Relaxed structures from a DFT study of these cases:
- bis(ethylcyclopentadienyl)ruthenium adsorbed on a full inhibitor layer of acetic acid (bound by AcOH + OH* → C2H3O2* + H2O; 3.8 per nm²) on a disordered RuO2 layer on Ru(0001), with 3.8 OH per nm² (a model of ruthenium's native oxide)
- the reaction Ru(EtCp)2 → C14H17Ru* + H* (by C-H scission; Ru(EtCp)2 = bis(ethylcyclopentadienyl)ruthenium) at a full inhibitor layer of acetic acid (bound by AcOH + OH* → C2H3O2* + H2O; 3.8 per nm²) on a disordered RuO2 layer on Ru(0001), with 3.8 OH per nm² (a model of ruthenium's native oxide)
- the reaction [C2H3O2]* + Ru(EtCp)2 → EtCp* + [C2H3O2]Ru(EtCp) (Ru(EtCp)2 = bis(ethylcyclopentadienyl)ruthenium) at a full inhibitor layer of acetic acid (bound by AcOH + OH* → C2H3O2* + H2O; 3.8 per nm²) on a disordered RuO2 layer on Ru(0001), with 3.8 OH per nm² (a model of ruthenium's native oxide)
- bis(ethylcyclopentadienyl)ruthenium adsorbed on a full inhibitor layer of acetic acid (bound by AcOH + OH* → C2H3O2* + H2O; 3.8 per nm²), less one molecule per cell, on a disordered RuO2 layer on Ru(0001), with 3.8 OH per nm² (a model of ruthenium's native oxide)
- the reaction Ru(EtCp)2 → C14H17Ru* + H* (by C-H scission; Ru(EtCp)2 = bis(ethylcyclopentadienyl)ruthenium) at a full inhibitor layer of acetic acid (bound by AcOH + OH* → C2H3O2* + H2O; 3.8 per nm²), less one molecule per cell, on a disordered RuO2 layer on Ru(0001), with 3.8 OH per nm² (a model of ruthenium's native oxide)
- the reaction O-H* + Ru(EtCp)2 → O-Ru(EtCp)* + EtCpH (Ru(EtCp)2 = bis(ethylcyclopentadienyl)ruthenium) at a full inhibitor layer of acetic acid (bound by AcOH + OH* → C2H3O2* + H2O; 3.8 per nm²), less one molecule per cell, on a disordered RuO2 layer on Ru(0001), with 3.8 OH per nm² (a model of ruthenium's native oxide)
- the reaction [C2H3O2]* + Ru(EtCp)2 → EtCp* + [C2H3O2]Ru(EtCp)* (Ru(EtCp)2 = bis(ethylcyclopentadienyl)ruthenium) at a full inhibitor layer of acetic acid (bound by AcOH + OH* → C2H3O2* + H2O; 3.8 per nm²), less one molecule per cell, on a disordered RuO2 layer on Ru(0001), with 3.8 OH per nm² (a model of ruthenium's native oxide)

They can include metastable forms and reference structures, such as a clean host or a free molecule. Learned potentials proposed many of the starting structures, and made any amorphous part.

A slab (C10H16O40Ru91, net moment 1.5 μB), relaxed in r2SCAN+rVV10 with the first 25 atoms held:
157
Lattice="13.485 0 0 -6.7425 11.6784 0 0 0 25" pbc="T T F"
Ru 1.348 0.779 6
Ru 4.045 0.779 6
Ru 6.742 0.779 6
Ru 9.439 0.779 6
Ru 12.136 0.779 6
Ru 0 3.114 6
Ru 2.697 3.114 6
Ru 5.394 3.114 6
Ru 8.091 3.114 6
Ru 10.788 3.114 6
Ru -1.349 5.45 6
Ru 1.348 5.45 6
Ru 4.045 5.45 6
Ru 6.742 5.45 6
Ru 9.439 5.45 6
Ru -2.697 7.786 6
Ru 0 7.786 6
Ru 2.697 7.786 6
Ru 5.394 7.786 6
Ru 8.091 7.786 6
Ru -4.046 10.121 6
Ru -1.349 10.121 6
Ru 1.348 10.121 6
Ru 4.045 10.121 6
Ru 6.742 10.121 6
Ru 5.384 1.564 8.039
Ru -1.354 3.9 8.045
Ru 1.353 3.896 8.03
Ru 6.743 3.855 8.03
Ru 9.418 3.87 8.024
Ru -2.667 6.238 8.022
Ru -0.017 6.242 8.041
Ru 2.718 6.235 8.043
Ru 5.383 6.237 8.031
Ru 8.096 6.266 8.014
Ru -4.043 8.543 8.032
Ru 6.742 8.547 8.024
Ru 1.347 8.572 8.042
Ru -5.376 10.915 8.03
Ru -2.696 10.902 8.048
Ru 5.384 10.919 8.044
Ru 0.014 1.544 8.061
Ru 10.784 1.542 8.055
Ru 2.69 1.558 8.091
Ru 8.099 1.556 8.088
Ru 4.052 3.892 8.067
Ru -1.343 8.581 8.078
Ru 4.078 8.587 8.075
Ru -0.022 10.879 8.07
Ru 2.693 10.877 8.086
Ru 6.784 5.421 9.988
Ru 1.345 5.522 10.036
Ru 9.453 5.46 9.992
Ru 6.785 10.231 10.022
Ru 6.693 0.748 10.119
Ru 10.708 3.064 10.068
Ru -0.035 3.19 10.061
Ru 4.091 5.457 10.125
Ru -2.7 7.777 10.116
Ru 0.002 7.784 10.141
Ru 2.769 7.778 10.104
Ru -4.048 10.112 10.065
Ru 1.321 0.808 10.217
Ru 9.455 0.849 10.185
Ru 4.063 0.874 10.189
Ru 12.18 0.863 10.177
Ru 8.081 3.01 10.25
Ru 5.476 3.062 10.155
Ru 2.631 3.153 10.165
Ru -1.312 5.447 10.189
Ru 5.423 7.697 10.183
Ru 8.168 7.813 10.166
Ru 1.23 10.027 10.16
Ru -1.364 10.105 10.247
Ru 4.215 10.069 10.237
O 2.599 10.752 11.367
O 9.483 2.332 11.685
O -0.674 4.17 11.773
O 6.914 5.165 11.886
O 9.585 5.164 11.87
O 1.249 5.939 12.027
O -2.432 10.111 12.049
O 6.662 0.682 12.089
O 12.026 1.237 12.139
O 4.075 1.252 12.127
O 2.214 3.35 12.076
O 3.023 7.868 12.094
O 5.007 10.04 12.129
O 1.267 1.039 12.212
O 4.081 5.263 12.249
O 5.565 7.458 12.192
O 8.409 7.704 12.236
Ru 6.732 8.963 12.269
Ru 6.494 11.426 12.253
Ru -3.947 11.487 12.252
Ru 4.103 3.214 12.441
Ru 1.772 9.282 12.635
Ru 6.809 2.56 12.701
Ru -2.137 5.447 12.71
Ru -0.177 7.368 12.691
Ru -2.922 8.12 12.673
O -5.447 10.311 12.739
Ru -0.588 10.514 12.83
Ru 0.795 4.322 13.117
Ru 8.24 5.835 13.114
Ru 5.765 5.844 13.266
Ru 2.724 6.378 13.263
O 5.612 3.788 13.536
O 8.145 3.89 13.582
O -1.278 8.661 13.557
O 11.017 3.75 13.693
Ru 9.5 2.52 13.807
O -0.496 5.714 13.778
O -3.38 6.536 13.755
O 1.368 7.753 13.844
O 0.964 10.415 13.841
Ru 11.896 2.016 13.993
O 0.106 2.809 13.989
O 10.34 0.881 14.189
O 7.685 1.537 14.285
O -3.664 11.372 14.293
O 6.135 11.621 14.331
O 3.397 2.859 14.505
O 7.115 6.487 14.479
O 4.331 6.642 14.513
O 6.071 9.382 14.455
O -1.418 11.438 14.492
O 2.192 4.75 14.648
H 4.598 7.561 14.681
C 5.817 10.512 14.924
C -2.594 11.518 14.946
C 3.001 3.845 15.143
C 7.244 1.563 15.57
O 9.542 2.979 15.796
O 6.369 2.302 15.942
O 11.731 2.492 15.984
H 4.032 10.558 16.022
H 8.927 0.341 16.096
C 5.103 10.622 16.234
H 0.605 11.271 16.277
C 4.013 0.118 16.415
C 7.904 0.521 16.422
C 10.626 2.895 16.446
C 3.449 4.05 16.55
H 4.539 4.131 16.536
H 2.98 0.352 16.66
H 4.679 0.94 16.677
H 5.301 11.584 16.702
H 5.382 9.795 16.883
H 2.993 4.933 16.987
H -2.412 10.907 16.964
H 3.207 3.159 17.131
H 7.856 0.821 17.467
C 10.581 3.258 17.897
H 9.688 3.836 18.118
H -2.004 3.807 18.165
H 10.562 2.336 18.482

A slab (C24H34O40Ru92, net moment 1.5 μB), relaxed in r2SCAN+rVV10 with the first 25 atoms held:
190
Lattice="13.485 0 0 -6.7425 11.6784 0 0 0 30" pbc="T T F"
Ru 1.348 0.779 6
Ru 4.045 0.779 6
Ru 6.742 0.779 6
Ru 9.439 0.779 6
Ru 12.136 0.779 6
Ru 0 3.114 6
Ru 2.697 3.114 6
Ru 5.394 3.114 6
Ru 8.091 3.114 6
Ru 10.788 3.114 6
Ru -1.349 5.45 6
Ru 1.348 5.45 6
Ru 4.045 5.45 6
Ru 6.742 5.45 6
Ru 9.439 5.45 6
Ru -2.697 7.786 6
Ru 0 7.786 6
Ru 2.697 7.786 6
Ru 5.394 7.786 6
Ru 8.091 7.786 6
Ru -4.046 10.121 6
Ru -1.349 10.121 6
Ru 1.348 10.121 6
Ru 4.045 10.121 6
Ru 6.742 10.121 6
Ru 5.381 1.565 8.032
Ru 1.355 3.896 8.027
Ru 6.746 3.862 8.035
Ru 9.421 3.875 8.018
Ru -2.666 6.237 8.022
Ru -0.016 6.242 8.037
Ru 2.721 6.234 8.042
Ru 5.387 6.237 8.038
Ru 8.092 6.266 8.018
Ru -4.045 8.542 8.031
Ru 6.741 8.547 8.025
Ru 1.35 8.57 8.038
Ru -5.376 10.913 8.032
Ru -2.697 10.898 8.048
Ru 5.382 10.916 8.048
Ru 0.011 1.541 8.058
Ru 8.101 1.548 8.082
Ru 10.773 1.539 8.071
Ru 2.687 1.556 8.089
Ru -1.356 3.9 8.051
Ru 4.054 3.892 8.067
Ru -1.341 8.579 8.077
Ru 4.08 8.586 8.078
Ru -0.023 10.879 8.07
Ru 2.701 10.887 8.097
Ru 6.786 5.418 10.004
Ru 9.455 5.448 9.993
Ru 1.347 5.52 10.033
Ru 6.788 10.228 10.028
Ru 6.686 0.751 10.109
Ru 5.449 3.07 10.144
Ru 10.74 3.1 10.054
Ru -0.027 3.185 10.056
Ru 4.093 5.456 10.131
Ru -2.698 7.775 10.115
Ru 0.007 7.785 10.137
Ru 2.772 7.775 10.104
Ru -4.044 10.106 10.067
Ru 1.308 0.81 10.209
Ru 4.056 0.866 10.179
Ru 9.426 0.862 10.225
Ru 12.164 0.865 10.176
Ru 8.085 3.018 10.181
Ru 2.639 3.15 10.165
Ru -1.31 5.444 10.187
Ru 5.428 7.691 10.197
Ru 8.167 7.811 10.17
Ru 1.233 10.024 10.155
Ru -1.363 10.097 10.243
Ru 4.221 10.06 10.247
O 2.602 10.743 11.366
O -0.679 4.126 11.777
O 8.975 2.127 11.923
O 6.944 5.097 11.909
O 9.59 5.086 11.869
O 1.244 5.923 12.019
O -2.442 10.113 12.044
O 6.616 0.669 12.059
O 11.998 1.245 12.142
O 4.079 1.251 12.124
O 2.216 3.345 12.08
O 3.026 7.851 12.088
O 5.005 10.025 12.15
O 1.252 1.043 12.196
O 5.59 7.424 12.203
O 8.415 7.699 12.236
Ru 6.476 11.426 12.249
Ru -3.955 11.495 12.237
O 4.094 5.239 12.266
Ru 6.733 8.956 12.286
Ru 4.102 3.187 12.433
Ru 1.77 9.267 12.629
Ru 7.007 2.553 12.656
Ru -2.14 5.393 12.712
Ru -0.181 7.351 12.671
Ru -2.923 8.113 12.661
O -5.448 10.324 12.719
Ru -0.594 10.524 12.825
Ru 0.784 4.307 13.119
Ru 8.269 5.819 13.124
Ru 2.719 6.358 13.25
Ru 5.789 5.803 13.27
O 5.644 3.651 13.478
O -1.275 8.655 13.534
O 8.202 3.904 13.695
O -3.365 6.522 13.743
O 11.039 3.73 13.787
O -0.505 5.704 13.77
O 1.357 7.731 13.83
O 0.953 10.397 13.834
Ru 11.922 1.983 14.032
Ru 9.526 2.477 13.951
O 0.132 2.789 14.018
O 10.374 0.828 14.238
O 7.705 1.506 14.318
O -3.675 11.454 14.274
O 6.181 11.642 14.325
O 3.411 2.927 14.532
O 7.136 6.455 14.488
O 4.341 6.657 14.46
O 6.217 9.404 14.472
O -1.428 11.456 14.481
O 2.151 4.783 14.681
C 5.94 10.521 14.942
C -2.602 11.619 14.92
C 2.928 3.857 15.183
H -4.636 8.705 15.233
H 4.274 6.374 15.377
C 7.219 1.547 15.59
H -1.969 8.786 15.737
H -2.557 5.355 15.886
O 6.405 2.351 15.959
O 9.632 2.732 15.966
H 8.79 0.186 16.122
O 11.835 2.313 16.056
H 4.271 10.988 16.117
C -4.162 8.918 16.182
C 4 0.42 16.331
H 4.073 1.504 16.288
H -0.157 5.155 16.339
H 8.281 5.28 16.341
C 5.292 10.635 16.285
H 0.417 11.233 16.253
C 7.777 0.437 16.432
H -0.458 6.875 16.506
C -2.759 8.959 16.455
C 10.711 2.526 16.596
H 3.033 0.123 16.731
C 3.192 3.964 16.654
H 5.274 9.668 16.781
H 4.813 0.052 16.948
H 4.201 3.618 16.876
C -3.032 5.463 16.85
H 5.806 11.386 16.886
H 3.026 4.981 17.003
C -0.086 5.994 17.033
C 9.046 5.431 17.089
H 2.476 3.319 17.172
H 0.971 6.155 17.252
C -4.849 9.191 17.403
H 7.731 0.72 17.482
H 7.565 9.213 17.531
Ru -3.641 7.382 17.631
C -2.569 9.26 17.845
C 10.625 2.449 18.086
C -2.357 5.685 18.096
H -0.52 8.772 18.063
H 10.418 1.406 18.346
C -0.876 5.736 18.31
H -0.883 10.459 18.34
C -3.873 9.404 18.425
H 11.571 2.736 18.537
H 9.813 3.072 18.451
C 8.835 5.64 18.485
C -1.25 9.442 18.529
H -0.547 4.783 18.749
H 7.878 5.674 18.983
C 10.115 5.802 19.105
H -0.651 6.499 19.061
H -4.083 9.625 19.461
C -1.296 9.208 20.034
H -3.191 5.973 20.157
H -1.713 8.225 20.259
H -0.297 9.27 20.469
H -1.918 9.954 20.531
